{"formula": "YScN2", "sg": "P4/mmm", "case": "+1.8% shear strain between [001] and [110]", "xc": "MACE-MPA-0 (machine-learned potential)", "lowest optical phonon at the zone centre (negative if imaginary) [cm⁻¹]": -85.50}
{"formula": "orthorhombic-I HfO2", "sg": "Pbca", "xc": "DFT-PBEsol", "lowest optical phonon at the zone centre (negative if imaginary) [cm⁻¹]": 79.89, "mean electronic relative permittivity": 4.906, "long-wavelength refractive index (mean over directions)": 2.215, "measured": "HfO2 (phase not stated): electronic permittivity 4 (refractive index squared), refractive index 1.95 (infrared)"}